Simulation summary

Formula; Space group; Theory; Remark; Result
CaBaTe4; P4/nbm; r2SCAN + SOC; The undoped crystal's own electrons and holes change the coefficient by 10 μV/K or more up to 10¹⁹ per cm³ at 600 K and up to 10¹⁹ at 900 K, and the second set's often at heavier doping and lower temperature too. Those values, of which some even have their sign reversed, hang on the gap, and on giving electrons and holes the same relaxation time. r2SCAN usually makes a gap too narrow. HSE06 gives these bands a gap of 0.80 eV; "undoped Seebeck coefficient (300 K) 26 μV/K; undoped Seebeck coefficient (600 K) -11 μV/K; undoped Seebeck coefficient (900 K) -24 μV/K"
Sb2OSeS; C2/m; HSE06 + SOC; -; undoped Seebeck coefficient (900 K) -538 μV/K